Simulation summary

Al12CuRu in Amm2, Zn substituting for Al (ZnAl) (next to 9 Al and 2 Ru), 1 in 48; r²SCAN; ⟨dNN⟩ (dopant site, 11-fold coordination): 2.833 Å; relative change in volume per atom: -0.061 %